Task: estimate the DD-r2SCAN result for an O_i center in beta-Si3N4 [P63/m] (spin state with total moment 0 μB for defect charge 0 and 1 μB for defect charge -1) (remark: a lower electronic state was found; one charge is never the lowest (negative U); such values missed their lab check).
Answer: vertical photoionisation energy for electron release from charge state -1 6.92 eV and vertical photoionization energy for hole emission from charge state 0 6.94 eV

Task: estimate the HSE06 hybrid DFT result for Cr on Hf's site in monoclinic HfO2 [P21/c] (net spin 3 μB at charge -1 and 4 μB at charge -2) (remark: such energies were too low in their lab check).
Answer: vertical photoionisation energy for electron release from charge state -2 3.28 eV